Mo3Al (space group Pm-3n), Os migration by the vacancy mechanism, on Mo's site, paired with a vacancy of Mo, rich limits set by the pure elements or spontaneous vacancies, ignoring other compounds by PBEsol on r2SCAN geometries (remark: the same calculation in r2SCAN missed its lab check; an upper bound; diffusion in real samples may be far faster) => activation energy of diffusion with equilibrium vacancies (Mo-rich) 6.48 eV, activation energy of diffusion with equilibrium vacancies (Al-rich) 6.16 eV